At the hybrid DFT (HSE06) level, the (100) surface of AlSc2Si2 (#127) (film thickness 13.1 Å) shows an average DOS within approximately ±0.2 eV of the Fermi level of 0.350 states/eV per atom.
At the DFT (r2SCAN) level, the (110) surface of GaCoTi2 (#123) (film thickness 9.8 Å) shows an average DOS within approximately ±0.2 eV of the Fermi level of 0.941 states/eV per atom.